Computed values

α-cristobalite SiO2(101) with 4.9 F per nm², after adsorbing 3.7 HF per nm², 1.63 nm² cell
functional: r2SCAN+rVV10
remark: a rebuilt layer, which a real surface needn't reach
mean net atomic charge (Bader) of added H with 1 O neighbours: 0.65 e
mean H-O bond length for added H bonded to 1 O: 0.969 Å

gaseous B(CH2tBu)Cl2⁻, doublet, anion of: dichloro(neopentyl)borane
functional: ωB97X-D3(BJ)
B–C distance (center to ligand): 1.607 Å
B–Cl distance (center to ligand): 1.876 Å
smallest C–B–Cl bond angle: 113 degrees
widest angle at boron between B–C and B–Cl bonds: 114 degrees
bond angle ∠(Cl–B–Cl): 110 degrees

free pair of neutral magnesium and calcium atoms, lowest-energy electronic state found
functional: scalar-relativistic r2SCAN
ΔE from the lowest to the next-lowest electronic configuration found at R = 2.4 Å: 0.38 eV
ΔE from the lowest to the next-lowest electronic configuration found at R = 2.6 Å: 0.28 eV
ΔE from the lowest to the next-lowest electronic configuration found at R = 2.8 Å: 0.01 eV
ΔE from the lowest to the next-lowest electronic configuration found at R = 3 Å: 0.24 eV
ΔE from the lowest to the next-lowest electronic configuration found at R = 3.25 Å: 0.49 eV
ΔE from the lowest to the next-lowest electronic configuration found at R = 3.5 Å: 0.71 eV

clean surface of InGaZnO4 in the amorphous phase, surface O atom (bonded to Ga, Zn and In; 2.0 Å below the surface's top heavy atom)
functional: HSE06 ΔSCF on r2SCAN+rVV10 geometries
remark: its lab check passed, but had no case like this; one small patch, and a learned potential made the glass
E_B(O 1s) (E_vac = 0, calibrated to one experimental line): 536.05 eV
O 1s CLS relative to the substrate component: 0.01 eV

amorphous In-Ga-Zn-O (In:Ga:Zn = 2:1:2), O atom (of a hydroxyl; neighbours Zn at 2.03 Å (which has 5 O), In at 2.10 Å (5 O), Zn at 2.32 Å (6 O); H at 0.990 Å; 0.99 Å from the defect) at an O vacancy holding two H (charge +2; as one H on metal and a hydroxyl; the missing O was bonded to 3 In and 1 Ga; nearest metals Ga at 1.8 Å, In at 2.3 Å, In at 2.5 Å, In at 2.5 Å and Ga at 3.6 Å)
functional: LAK ΔSCF on r2SCAN geometries
remark: a learned potential made the glass; without the cell's charged background, about 0.2 eV higher per unit of positive charge
O 1s core-level binding energy shift relative to the O average in the defect-free film: 1.56 eV

amorphous Ru46W28N26 with an W vacancy, average over sites
functional: r²SCAN
remark: not checked against measurements; a learned potential made the glass; only 2 sites gave a value; sites were chosen for an easy hop of the host's atom
barrier for a nearby tungsten atom to jump into the vacant site: 1.30 eV

a-Si3N4 with 4.3 NH2/nm² and 4.3 NH/nm², (diisopropylamino)silane adsorbed, A = 1.16 nm² per cell
functional: r2SCAN+rVV10
remark: not checked against measurements; one patch of a glass that a learned potential made; the slab has a lower form
energy change on adsorption of the intact molecule (negative if bound): -0.68 eV

oxygen vacancy near the a-HfO2/a-InGa3Zn2O8 interface, site with 2 Hf, 1 In and 1 Zn neighbors in amorphous HfO2, 0.1 Å away from interface 2
functional: HISS
remark: one site in one model; shallow levels aren't counted; the defect moves or rebonds away from this site; a lower structure may be missing
equilibrium charge state over the entire bandgap of amorphous InGa3Zn2O8: 2 e